Calculated properties

Formula; Space group; System; measured; Method; Remark; Result
NbRu2Ti (110); P4/mmm, No. 123; 6.5 Å thin film; -; DFT-r2SCAN; -; work function 4.59 eV
NTa; P-6m2, No. 187; niobium atom occupying a tantalum lattice site (Nb_Ta), 1-in-18 doping, with -2.4% equibiaxial strain parallel to (0001); -; r2SCAN+SOC; -; substitution energy 0.01 eV
Mo2S3Se; C2/m; sheet, 1 layer; -; r2SCAN+D3(BJ); doubtful; electron affinity 4.03 eV
orthorhombic HgO; -; -; band gap 2.2 eV; r2SCAN+D4; -; "calculated widest gap near the Fermi level 1.371 eV; calculated gap between filled and empty levels 1.371 eV"
rock-salt BaS; Fm-3m; neutral Ba vacancy, 32-atom cell, S-rich; -; DFT-PBEsol; doubtful; defect formation energy 2.97 eV
AgIn; -; (100)-oriented film, ~12 Å slab cut parallel to {101} of the tetragonal parent structure, with Al occupying the outermost In sites; -; DFT-PBE; -; work function 4.43 eV
HgZnSeTe; R3m; (11-20) surface, 6.5 Å film; -; DFT (LDA); -; ionization energy 5.52 eV
Sn; -; (110)-oriented film, ca. 10 Å thick; -; DFT-PBE; -; density of states within about 0.2 eV of the Fermi level 0.558 states/eV per atom
ILi; -; (001)-oriented film, ca. 15 Å thick; -; HSE06@PBE; -; calculated band gap 5.20 eV
NbPS; Immm, No. 71; neutral sulfur on the niobium site (S_Nb), 30-atom cell, chemical potentials of the pure elements; -; PET-MAD-S 1.6 (machine-learned potential); -; defect formation energy 4.66 eV
LiScTe2; R3m, No. 160; -; -; DFT-r2SCAN; doubtful: it includes the strain energy of another functional's geometry; energy of formation -1.15 eV/atom
As2BeGe; R3m, No. 160; -; -; RPBE+D3; -; density of states within about 0.4 eV of the Fermi level 0.067 states/eV per atom
GaAl2As3; P3m1; In substituting for Ga (site 2 of 2), 1 in 8; -; DFT-r2SCAN; doubtful: it includes the strain energy of another functional's geometry; substitution energy 0.28 eV
Hf2SSe3; Cm, No. 8; -; -; DFT (LDA); doubtful: the gap is so narrow that the bands may be inverted; mean electron mass 0.40 m_e
As2LaNi2 (100); P4/nmm, No. 129; 4.2 Å thin film; -; MACE-MPA-0 (machine-learned potential); -; surface energy 0.88 J/m2
Al2As5In3; Cm, No. 8; tellurium atom occupying an arsenic lattice site (Te_As) (site 2 of 5), site fraction 1/15; -; TPSS; doubtful: it includes the strain energy of another functional's geometry; substitution energy 0.82 eV
Sb2Se2Te; R3m; sheet, 3 layers; -; DFT (LDA); doubtful; ionization energy 5.65 eV
N4NbTa2V; Amm2, No. 38; -; -; DFT-r2SCAN; -; energy of mixing from TaNbN2 and TaVN2 in the Amm2 structure 13.73 meV/atom
HfO4Zr; Pban, No. 50; -; -; DFT-PBEsol; -; volume 10.9 Å³/atom
PdS2 (010); Pbca, No. 61; 5.6 Å thin film; -; PET-OMAD-S (machine-learned potential); -; surface energy 0.48 J/m2
Li3Mg2 (100); C2/m, No. 12; 7.2 Å thin film; -; PBE+D3(BJ); -; calculated band gap 0.00 eV
AlGa; Cmmm, No. 65; -; -; PET-MAD-S 1.6 (machine-learned potential); -; volume 16.5 Å³/atom
AlInPSb; P3m1, No. 156; -; -; DFT-PBE; -; "lattice constant a 4.254 Å; lattice constant c 7.136 Å; density 4.374 g/cm³; mean distance to the nearest neighbour 2.585 Å; shortest distance between two atoms 2.534 Å"
Al8MoTi3; Imm2, No. 44; neutral aluminum monovacancy (V_Al) (site 1 of 8), supercell size: 24 atoms; -; DFT-r2SCAN; -; "mean outward shift of the defect site's first shell of neighbours -0.045 Å; largest shift of a host atom 0.090 Å"
InO7ScSi2; C2, No. 5; -; -; DFT-PBE; -; mean electron mass 0.55 m_e
MoO4W; Cm, No. 8; two-dimensional (2D) nanosheet, thickness of 3 layers; -; r2SCAN+D3(BJ); -; electron affinity 5.50 eV
CGeSn2 (11-20); R3m, No. 160; 5.9 Å thin film; -; DFT-PBE; -; electron affinity 4.01 eV
6R-S2Ta; -; two-dimensional (2D) nanosheet, thickness of 3 layers; -; PBE+D3(BJ); -; "mean distance to the nearest neighbour 2.466 Å; height between the outermost atoms 14.74 Å; mean spacing of the layers 5.816 Å"
trigonal In2S3; P-3m1, No. 164; -; a = 3.8, c = 9.04 Å (P-3m1), density 4.8 g/cm³ (γ, layered, stabilised with Sb); PBE+D3(BJ); -; "lattice constant a 3.806 Å; lattice constant c 8.942 Å; density 4.824 g/cm³; mean distance to the nearest neighbour 2.580 Å; mean spacing of the layers 8.942 Å"
PdSSe (010); Pca2_1, No. 29; 11.4 Å thin film; -; DFT-PBEsol; -; ionization energy 5.22 eV
Zr2Pt2Si3Ge; Pm; -; -; DFT-r2SCAN; -; density of states within about 0.4 eV of the Fermi level 0.312 states/eV per atom
CrAlB3; Cm; C substituting for B (site 2 of 3), 1 in 18; -; DFT-PBEsol; -; "lattice constant a 7.347 Å; lattice constant b 2.918 Å; lattice constant c 4.740 Å; mean distance from the doped site to its 3 nearest neighbours 1.729 Å; change in volume per atom -0.840 %"